Calculated properties

- amorphous Si₃N₄ surface with 4.3 NH₂ nm⁻² and 4.3 NH nm⁻², reaction RuO4 → RuO4* (in which the surface's Si-N bond parts) at a full inhibitor layer of 2,2,6,6-tetramethyl-3,5-heptanedione (enol) (bound by Hthd + NH2* → C11H19O2* + NH3; 1.7 per nm²), less one molecule per cell,, surface cell area 1.16 nm², p = 10 Pa: transition-state theory on HSE06-D3(BJ)//r2SCAN+rVV10 (remark: not checked against measurements; from a constrained structure, not a true saddle; its edge-sharing tetrahedra may be unusually reactive; one patch of a glass that a learned potential made; the reference layer relaxed to a lower form; the slab has a lower form; with estimated vibrations) log10 k_fwd (k_fwd in s⁻¹, adsorbed reactant) at 250 °C -26.0
- amorphous SiO2 with 4.1 OH per nm², reaction [C6H4N3]* + MoO2Cl2 → Cl* + [C6H4N3]MoO2Cl at a full inhibitor layer of benzotriazole (bound by benzotriazole + OH* → C6H4N3* + H2O; 2.1 per nm²), less one molecule per cell,, 1.45 nm² cell, gas at 10 Pa: transition-state theory on rev-vdW-DF2//r2SCAN+rVV10 (remark: not checked against measurements; an unconfirmed saddle; one patch of a glass that a learned potential made; the reference layer relaxed to a lower form; the slab has a lower form; with estimated vibrations) log10 k_fwd (k_fwd in s⁻¹, adsorbed reactant) at 400 °C 2.0
- Cu₂O(100) model of the Cu native oxide, with 5.6 bridging OH sites per nm², reaction Hf(OiPr)4 → Hf(OiPr)3* + OiPr* (with further changes of bonds; Hf(OiPr)4 = tetraisopropoxohafnium), surface cell area 1.43 nm², p = 10 Pa: transition-state theory on HSE06-D3(BJ)//r2SCAN+rVV10 (remark: r2SCAN+rVV10 missed its lab check on sticking probabilities; a lower path may exist; crowded by its periodic images; includes a rearrangement of the surface; with estimated vibrations) log10 k_fwd (k_fwd in s⁻¹, adsorbed reactant) at 250 °C 7.1
- amorphous HfO₂ with 6.7×10¹⁴ OH/cm², reaction O-H* + Ru(tmm)(CO)3 → O-Ru(CO)3(tmm·H)* (Ru(tmm)(CO)3 = tricarbonyl(trimethylenemethane)ruthenium) at a full inhibitor layer of (dimethylamino)trimethylsilane (bound by SiMe3(NMe2) + H* → SiC3H9* + C2H7N; 2.5 per nm²), less one molecule per cell,, surface cell area 1.19 nm², p = 10 Pa: transition-state theory on HSE06-D3(BJ)//r2SCAN+rVV10 (remark: not checked against measurements; one patch of a glass that a learned potential made; with estimated vibrations) log10 k_fwd (k_fwd in s⁻¹, adsorbed reactant) at 250 °C -7.8
- amorphous Al2O3 with 7.2 OH per nm², reaction O-H* + MoO2Cl2 → O-MoO2Cl* + HCl at a full inhibitor layer of dichlorodimethylsilane (bound by SiMe2Cl2 + H* → SiC2H6Cl* + HCl; 3.6 per nm²), 1.11 nm² cell, gas at 10 Pa: transition-state theory on rev-vdW-DF2//r2SCAN+rVV10 (remark: not checked against measurements; one patch of a glass that a learned potential made; the slab has a lower form; with estimated vibrations) log10 k_fwd (k_fwd in s⁻¹, adsorbed reactant) at 400 °C -7.2
- bare (100) face of TiN, reaction MoO2Cl2 → MoO2Cl* + Cl* at a full inhibitor layer of CF3COOH (bound by CF3COOH → C2O2F3* + ½ H2; 5.6 per nm²), surface cell area 1.78 nm², p = 10 Pa: transition-state theory on rev-vdW-DF2//r2SCAN+rVV10 (remark: not checked against measurements; a higher saddle may lie on the way; its electronic state is in doubt; with estimated vibrations) log10 k_fwd (k_fwd in s⁻¹, adsorbed reactant) at 400 °C -13.9
- bare Mo(110) surface, reaction Mo(PhEt)2 → Mo(PhEt)* + PhEt* (Mo(PhEt)2 = bis(ethylbenzene)molybdenum) at a full inhibitor layer of butanal (bound by butanal → C4H7O* + ½ H2; 5.9 per nm²), surface cell area 1.54 nm², p = 10 Pa: transition-state theory on optB88-vdW//r2SCAN+rVV10 (remark: not checked against measurements; a surface atom is drawn up, over an unknown barrier; from a constrained structure, not a true saddle; with estimated vibrations) log10 k_fwd (k_fwd in s⁻¹, adsorbed reactant) at 250 °C -66.9
- bare Cu(111) surface, reaction AlMe3 → AlMe2* + Me* (AlMe3 = trimethylaluminium), surface cell area 0.88 nm², p = 10 Pa: transition-state theory on optB88-vdW//r2SCAN+rVV10 (remark: r2SCAN+rVV10 missed its lab check on sticking probabilities; a lower path may exist) log10 k_fwd (k_fwd in s⁻¹, adsorbed reactant) at 250 °C 10.7
- bare Ru(0001), reaction Ru(dmbd)(CO)3 → Ru(dmbd)(CO)3* (between the inhibitors; Ru(dmbd)(CO)3 = tricarbonyl(2,3-dimethylbutadiene)ruthenium) at a full inhibitor layer of ethanol (bound by EtOH → C2H5O* + ½ H2; 5.7 per nm²), less one molecule per cell,, 1.57 nm² cell, gas at 10 Pa: transition-state theory on optB88-vdW//r2SCAN+rVV10 (remark: not checked against measurements; from a constrained structure, not a true saddle; the inhibitors move aside, over an unknown barrier; the top may be a constrained point on the way into the layer; with estimated vibrations) log10 k_fwd (k_fwd in s⁻¹, adsorbed reactant) at 250 °C -4.7
- amorphous TiO2 with 4.1 OH per nm², reaction Ru(tmm)(CO)3 → Ru(tmm)(CO)2* + CO (Ru(tmm)(CO)3 = tricarbonyl(trimethylenemethane)ruthenium) at a full inhibitor layer of butanethiol (bound by BuSH + OH* → C4H9S* + H2O; 2.7 per nm²), less one molecule per cell,, 1.46 nm² cell, gas at 10 Pa: transition-state theory on rev-vdW-DF2//r2SCAN+rVV10 (remark: not checked against measurements; from a constrained structure, not a true saddle; one patch of a glass that a learned potential made; with estimated vibrations) log10 k_fwd (k_fwd in s⁻¹, adsorbed reactant) at 250 °C -4.3
- bare W(110) surface, reaction [C5H4N]* + HfI4 → I* + [C5H4N]HfI3* at a full inhibitor layer of pyridine (bound by pyridine → C5H4N* + ½ H2; 4.7 per nm²), surface cell area 1.48 nm², p = 10 Pa: transition-state theory on optB88-vdW//r2SCAN+rVV10 (remark: not checked against measurements; from a constrained structure, not a true saddle; with estimated vibrations) log10 k_fwd (k_fwd in s⁻¹, adsorbed reactant) at 250 °C -4.9